Σ9(221) molybdenum grain boundary containing an interstitial sulfur impurity at position 1; r²SCAN; GB segregation energy E_seg per defect: -2.84 eV; grain boundary formation energy: 0.75 J/m2; excess volume Vex: 0.593 Å